First-principles data

crystal; space group; functional; density [g/cm³]; energy above competing phases [meV/atom]; cohesive energy [eV/atom]
Cd1 F6 Ga1 Li1; No. 163; DFT (r2SCAN); 4.95; 44; 4.01